Simulation summary

At the PBEsol, on the structure from r²SCANh level, Bi2Ca3La2O12Sr (P1) shows an ε∞ (PBEsol) of 4.52.

At the PBEsol, on the structure from r²SCANh level, B2BaS4 (Cc) shows an ε∞ (PBEsol) of 4.94.